Calculated properties

Q: What does r2SCAN+rVV10 give for YAuSb (P3m1)?
A: The N_4d(EF) of Y in states/(eV·Y atom) is 0.81, the N_5d(EF) of Au in states/(eV·Au atom) is 0.086, the N_5s(EF) of Sb in states/(eV·Sb atom) is 0.011 and the N_5p(EF) of Sb in states/(eV·Sb atom) is 0.24.

Q: What does DFT-r2SCAN give for Sc2PtB6 (Pbam)?
A: The N_3d(EF) of Sc in states/(eV·Sc atom) is 0.40, the N_5d(EF) of Pt in states/(eV·Pt atom) is 0.52 and the N_2p(EF) of B in states/(eV·B atom) is 0.15.

Task: estimate the DFT-r2SCAN result for Ba3 Mg1 Zn2 (#123).
Answer: N_5d(EF) of Ba in states/(eV·Ba atom) 0.96 and N_3d(EF) of Zn in states/(eV·Zn atom) 0.005

Task: estimate the r2SCAN+rVV10 result for Ni1 Pd1 S4 (#15).
Answer: N_3d(EF) of Ni in states/(eV·Ni atom) 0.17, N_4d(EF) of Pd in states/(eV·Pd atom) 0.023 and N_3p(EF) of S in states/(eV·S atom) 0.044

Task: estimate the DFT-r2SCAN result for C1 Fe1 Mn2 Zn1 (#123).
Answer: N_3d(EF) of Mn in states/(eV·Mn atom) 0.35, N_3d(EF) of Fe in states/(eV·Fe atom) 0.59, N_3d(EF) of Zn in states/(eV·Zn atom) 0.008 and N_2p(EF) of C in states/(eV·C atom) 0.13

Q: What does DFT-r2SCAN give for La2Zn4In3Ga (P-4m2)?
A: The N_4p(EF) of Ga in states/(eV·Ga atom) is 0.26.

Task: estimate the r2SCAN+rVV10 result for Ag3 Br2 Ce1 Cl6 (#12).
Answer: N_4d(EF) of Ag in states/(eV·Ag atom) 0.80, N_5d(EF) of Ce in states/(eV·Ce atom) 0.076, N_4f(EF) of Ce in states/(eV·Ce atom) 0.45, N_4p(EF) of Br in states/(eV·Br atom) 1.29 and N_3p(EF) of Cl in states/(eV·Cl atom) 0.20

Q: What does DFT-r2SCAN give for Ag2Au (C2/m)?
A: The N_4d(EF) of Ag in states/(eV·Ag atom) is 0.038 and the N_5d(EF) of Au in states/(eV·Au atom) is 0.072.

Q: What does r2SCAN+rVV10 give for Bi2 La1 Mg2 (#63)?
A: The N_5d(EF) of La in states/(eV·La atom) is 0.41, the N_4f(EF) of La in states/(eV·La atom) is 0.077, the N_6s(EF) of Bi in states/(eV·Bi atom) is 0.020 and the N_6p(EF) of Bi in states/(eV·Bi atom) is 0.20.

Q: What does DFT-r2SCAN give for Mg4 Ru1 Y1 (#65)?
A: The N_4d(EF) of Y in states/(eV·Y atom) is 0.50 and the N_4d(EF) of Ru in states/(eV·Ru atom) is 0.66.

Task: estimate the DFT-r2SCAN result for ordered Zr₀.₅Ti₀.₅Zn₃ (#187).
Answer: N_4d(EF) of Zr in states/(eV·Zr atom) 1.13, N_3d(EF) of Ti in states/(eV·Ti atom) 1.81 and N_3d(EF) of Zn in states/(eV·Zn atom) 0.017

Q: What does DFT-r2SCAN give for Mn1 Ru1 Sc1 (#74)?
A: The N_3d(EF) of Sc in states/(eV·Sc atom) is 0.63, the N_3d(EF) of Mn in states/(eV·Mn atom) is 0.42 and the N_4d(EF) of Ru in states/(eV·Ru atom) is 0.77.

Task: estimate the DFT-r2SCAN result for Pt1 Zn8 (#139).
Answer: N_5d(EF) of Pt in states/(eV·Pt atom) 0.12 and N_3d(EF) of Zn in states/(eV·Zn atom) 0.007

Q: What does DFT-r2SCAN give for LaNi2Si (Cmcm)?
A: The N_5d(EF) of La in states/(eV·La atom) is 0.64, the N_4f(EF) of La in states/(eV·La atom) is 0.085, the N_3d(EF) of Ni in states/(eV·Ni atom) is 0.56 and the N_3p(EF) of Si in states/(eV·Si atom) is 0.46.

Q: What does DFT-r2SCAN give for V3Ni4Si4 (Immm)?
A: The N_3d(EF) of V in states/(eV·V atom) is 0.70, the N_3d(EF) of Ni in states/(eV·Ni atom) is 0.35 and the N_3p(EF) of Si in states/(eV·Si atom) is 0.13.

Task: estimate the r2SCAN+rVV10 result for AgCr2Te4 (Fd-3m).
Answer: N_4d(EF) of Ag in states/(eV·Ag atom) 0.13, N_3d(EF) of Cr in states/(eV·Cr atom) 0.18, N_5s(EF) of Te in states/(eV·Te atom) 0.004 and N_5p(EF) of Te in states/(eV·Te atom) 0.49

Q: What does DFT-r2SCAN give for Co1 Ir1 (#123)?
A: The N_3d(EF) of Co in states/(eV·Co atom) is 1.07 and the N_5d(EF) of Ir in states/(eV·Ir atom) is 0.74.

Task: estimate the r2SCAN+rVV10 result for Ce3 Cs3 Se8 Sn1 (#166).
Answer: N_5d(EF) of Ce in states/(eV·Ce atom) 0.099, N_4f(EF) of Ce in states/(eV·Ce atom) 4.08, N_5s(EF) of Sn in states/(eV·Sn atom) 0.41, N_5p(EF) of Sn in states/(eV·Sn atom) 0.019 and N_4p(EF) of Se in states/(eV·Se atom) 0.081

Q: What does DFT-r2SCAN give for CoTi2S4 (C2/m)?
A: The N_3d(EF) of Co in states/(eV·Co atom) is 0.35, the N_3d(EF) of Ti in states/(eV·Ti atom) is 0.91 and the N_3p(EF) of S in states/(eV·S atom) is 0.084.

Q: What does DFT-r2SCAN give for ZrIr2Zn (Fm-3m)?
A: The N_4d(EF) of Zr in states/(eV·Zr atom) is 0.060, the N_5d(EF) of Ir in states/(eV·Ir atom) is 0.10 and the N_3d(EF) of Zn in states/(eV·Zn atom) is 0.002.

Q: What does DFT-r2SCAN give for Al3 Hf2 Ir2 Ni1 Sc1 (#38)?
A: The N_3d(EF) of Sc in states/(eV·Sc atom) is 0.54, the N_5d(EF) of Hf in states/(eV·Hf atom) is 0.54, the N_3d(EF) of Ni in states/(eV·Ni atom) is 0.38, the N_5d(EF) of Ir in states/(eV·Ir atom) is 0.41 and the N_3p(EF) of Al in states/(eV·Al atom) is 0.39.

Task: estimate the DFT-r2SCAN result for B2 Ca1 Rh2 (#70).
Answer: N_3d(EF) of Ca in states/(eV·Ca atom) 0.12, N_4d(EF) of Rh in states/(eV·Rh atom) 0.15 and N_2p(EF) of B in states/(eV·B atom) 0.14

Q: What does r2SCAN+rVV10 give for Nb1 Se4 Ti1 (#12)?
A: The N_3d(EF) of Ti in states/(eV·Ti atom) is 0.74, the N_4d(EF) of Nb in states/(eV·Nb atom) is 1.04 and the N_4p(EF) of Se in states/(eV·Se atom) is 0.16.

Q: What does DFT-r2SCAN give for ordered Ta₀.₅Nb₀.₅W₂Mo (#115)?
A: The N_5d(EF) of Ta in states/(eV·Ta atom) is 0.24, the N_4d(EF) of Nb in states/(eV·Nb atom) is 0.25, the N_5d(EF) of W in states/(eV·W atom) is 0.34 and the N_4d(EF) of Mo in states/(eV·Mo atom) is 0.43.

Q: What does DFT-r2SCAN give for Ag2 Ca3 Mg7 (#166)?
A: The N_3d(EF) of Ca in states/(eV·Ca atom) is 0.75 and the N_4d(EF) of Ag in states/(eV·Ag atom) is 0.028.

Task: estimate the DFT-r2SCAN result for Au1 Rh2 Zr3 (#123).
Answer: N_4d(EF) of Zr in states/(eV·Zr atom) 1.11, N_4d(EF) of Rh in states/(eV·Rh atom) 0.62 and N_5d(EF) of Au in states/(eV·Au atom) 0.15

Q: What does DFT-r2SCAN give for Au1 Y1 Zn1 (#62)?
A: The N_4d(EF) of Y in states/(eV·Y atom) is 0.92, the N_5d(EF) of Au in states/(eV·Au atom) is 0.057 and the N_3d(EF) of Zn in states/(eV·Zn atom) is 0.007.

Q: What does DFT-r2SCAN give for Y2Ni4AuAs3 (P-4m2)?
A: The N_4d(EF) of Y in states/(eV·Y atom) is 0.56, the N_3d(EF) of Ni in states/(eV·Ni atom) is 0.67, the N_5d(EF) of Au in states/(eV·Au atom) is 0.13, the N_4s(EF) of As in states/(eV·As atom) is 0.028 and the N_4p(EF) of As in states/(eV·As atom) is 0.32.

Task: estimate the DFT-r2SCAN result for Al2 Cu2 Ni1 Pt1 Ti2 (#115).
Answer: N_3d(EF) of Ti in states/(eV·Ti atom) 0.87, N_3d(EF) of Ni in states/(eV·Ni atom) 0.32, N_5d(EF) of Pt in states/(eV·Pt atom) 0.19, N_3d(EF) of Cu in states/(eV·Cu atom) 0.16 and N_3p(EF) of Al in states/(eV·Al atom) 0.22

Q: What does DFT-r2SCAN give for Ir9 Ti1 W2 (#123)?
A: The N_3d(EF) of Ti in states/(eV·Ti atom) is 0.33, the N_5d(EF) of W in states/(eV·W atom) is 0.45 and the N_5d(EF) of Ir in states/(eV·Ir atom) is 0.34.

Task: estimate the DFT-r2SCAN result for La3Ni2Zn (P21/c).
Answer: N_5d(EF) of La in states/(eV·La atom) 0.89, N_4f(EF) of La in states/(eV·La atom) 0.10, N_3d(EF) of Ni in states/(eV·Ni atom) 0.30 and N_3d(EF) of Zn in states/(eV·Zn atom) 0.011

Task: estimate the DFT-r2SCAN result for Y2Pt4InAl3 (P-4m2).
Answer: N_4d(EF) of Y in states/(eV·Y atom) 0.82, N_5d(EF) of Pt in states/(eV·Pt atom) 0.23, N_5s(EF) of In in states/(eV·In atom) 0.041, N_5p(EF) of In in states/(eV·In atom) 0.69 and N_3p(EF) of Al in states/(eV·Al atom) 0.48